Simulation summary

InIrO4 (space group I41md) was studied in r²SCAN, where its formation enthalpy equals -1.2 eV per atom.
Hg3S3TeZn (space group Pm) was studied in HSE, where its calculated band gap Eg equals 0.6 eV.
In2S (space group Cmcm) (-4.5% (001) biaxial strain) was studied in HSE (remark: without LO-TO splitting), where its highest phonon wavenumber at q = 0 (without LO–TO splitting) equals 208 cm^-1.
Within SevenNet-l3i5 (machine-learned potential), HfK2O6Te (space group Fm-3m) ([001] axis strained uniaxially by -1.2%) is found to have a mean atomic volume of 13 Å³/atom.